Simulation summary

Q: What does RPBE give for SiC [F-43m] (in biaxial tension in (111), equal strains in the plane, free along its normal)?
A: The mean in-plane true stress (at 24% biaxial strain) is 41.2 GPa.

Q: What does r2SCAN meta-GGA give for WC [P-6m2] (WC-type structure, in biaxial tension in (0001), equal strains in the plane, free along its normal) (remark: past the first instability in r2SCAN)?
A: The mean in-plane true stress (at 16% biaxial strain) is 71.3 GPa, the mean in-plane true stress (at 18% biaxial strain) is 72.6 GPa, the mean in-plane true stress (at 20% biaxial strain) is 72.5 GPa and the mean in-plane true stress (at 22% biaxial strain) is 69.4 GPa.